MACE-MPA-0 (machine-learned potential) run on Al3CuRh2Pt2 (Pmmm), 1 + 1 superlattice finished: Hill-averaged shear modulus GH = 64.75 GPa, Hill-averaged Young's modulus = 174.6 GPa, highest Γ-point phonon frequency of the simulation cell = 296.6 cm⁻¹, Poisson's ratio from the Hill-averaged bulk and shear moduli = 0.348, polycrystalline P-wave velocity = 5.014 km/s, transverse elastic wave velocity in the polycrystal = 2.421 km/s
DFT-HSE06 run on Cs2LuScTe4 (R-3m), 2 + 2 superlattice finished: theoretical E_gap = 1.77 eV
rigid-ion Morse (force field) run on rock-salt CaO (Fm-3m) finished: polycrystalline P-wave velocity = 7.798 km/s, transverse elastic wave velocity in the polycrystal = 4.389 km/s, Debye temperature from elastic wave velocities = 609.0 K [measured: longitudinal speed of sound 8.211 km/s (rock salt, 298 K, Hill average of single-crystal constants, pulse ultrasonics), transverse speed of sound 4.92 km/s (rock salt, 298 K, Hill average of single-crystal constants, ultrasonic pulse), Debye temperature 670 K (298 K, from elastic constants)]
SevenNet-l3i5 (machine-learned potential) run on Zn2Ca3Sr3 (Pmmm), 1 + 1 superlattice finished: B0 = 14 GPa